DFT results

Compound  Space group  System  Theory  Remark  (−2/−1) CTL above the VBM [eV]  (−2/−1) CTL below the CBM [eV]  (−3/−2) CTL above the VBM [eV]  (−3/−2) CTL below the CBM [eV]
Ga3AlSb4  P-43m  Al vacancy  r²SCAN+rVV10 with HSE06 band edges  further charges may be stable  0.30  0.76  0.49  0.57